Computed values

With DFT (PBEsol), we obtain for Nb$_2$PdSi$_4$Ta in #6 an avg. NN distance at the Ta site (11 neighbors) of 2.732 Å.